DFT results

K3Ce2EuO6 (C2/m) by r²SCAN+U → mean Bader atomic volume of potassium 19.5 Å³, mean Bader atomic volume of cerium 17.8 Å³, mean Bader atomic volume of europium 17.2 Å³, mean Bader atomic volume of oxygen 16.6 Å³